First-principles data

Within ωB97X-D3(BJ), the product complex for the gas-phase ligand-exchange reaction Ru(CH₃)Cl₃ + Al(CH₃)₃ → Ru(CH₃)₂Cl₂ + Al(CH₃)₂Cl (total electron spin 0) is found to have an internuclear distance R(Cl–Al) of the additional bond between the two reactant fragments of 2.33 Å, a bond order (Mayer) of the additional Cl···Al bonding interaction between the reactants of 0.52 and an overall charge on the first reactant's atoms by Hirshfeld (stockholder) partitioning of -0.03 e.